Q: What does PBEsol on HSE06 geometries give for N on Si's site next to Zn on Si's site in diamond cubic Si [Fd-3m] (charge 0, spin 1/2, about Cs symmetry, nucleus: Si with 4 Si at 2.35 to 2.36 Å, 3.84 Å from the atom with the most spin, mean of 2 alike) (remark: the isotropic part lacks core polarization)?
A: The ²⁹Si isotropic hyperfine coupling constant is -4.99 MHz and the b(²⁹Si) (A∥ = a + 2b) is -2.17 MHz.

Task: estimate the transition-state theory on rev-vdW-DF2//r2SCAN+rVV10 result for (dimethylamino)trimethylsilane adsorbed on Ru(0001) surface covered by a quarter monolayer of oxygen on hcp sites in a (2×2) pattern (1.01 nm² surface unit cell) (remark: not checked against measurements).
Answer: Arrhenius parameter E_a of molecular desorption at 250 °C 0.83 eV, decadic logarithm of the molecular desorption rate constant in s⁻¹ at 150 °C 8.6, decadic logarithm of the molecular desorption rate constant in s⁻¹ at 250 °C 10.6, decadic logarithm of the molecular desorption rate constant in s⁻¹ at 350 °C 11.8 and decadic logarithm of the molecular desorption rate constant in s⁻¹ at 450 °C 12.7